Simulation summary

Compound; Space group; Theory; Result
TiPtSi; No. 189; SevenNet-l3i5 (machine-learned potential); bulk elastic modulus 183 GPa
Hg2Mg5S4Se3; No. 160; GGA-PBEsol; m_h* (harmonic average over directions) 0.232 m_0